r2SCAN gives Nb2O2(Se2O5)(SeO3)2 [Pc] a minimum Se–O interatomic distance of 1.63 angstrom and a minimum Nb–O interatomic distance of 1.79 angstrom.